Calculated properties

According to PBEsol on r2SCAN+rVV10 geometries, a (001)-oriented rock-salt MgO/ZnO superlattice (repeat unit of 3 then 1 cation planes, zero applied stress, space group P4/mmm, axes a ≤ b of the pseudocubic cell) (remark: not checked against measurements) has a mean Born effective charge of Mg along a of 1.97 e, a mean Born effective charge of Mg along b of 1.97 e, a mean Born effective charge of Mg along c of 2.06 e, a mean Born effective charge of Zn along a of 2.35 e, a mean Born effective charge of Zn along b of 2.35 e and a mean Born effective charge of Zn along c of 2.08 e.